r²SCAN gives NaBeVS3 (Cmcm) a net magnetic moment of 0.00 μB/atom.
r²SCAN predicts that Ti4CrGa3 (I4/mmm) has a net magnetic moment of 0.00 μB/atom.
r²SCAN predicts that Sc4FeZn3 (P4/mmm) has a net magnetic moment of 0.11 μB/atom.
r²SCAN gives Fe4P3 (C2/m) a net magnetic moment of 0.00 μB/atom.
r²SCAN gives Na3OsO4(OH)2 (P21/m) a net magnetic moment of 0.00 μB/atom.
r²SCAN+rVV10 gives V4CTe5 (C2/m) a net magnetic moment of 0.00 μB/atom.
r²SCAN+U predicts that CsV(SO4)2 (P-3) has a net magnetic moment of 0.17 μB/atom.
r²SCAN gives AmZn5 (P6/mmm) a net magnetic moment of 0.00 μB/atom.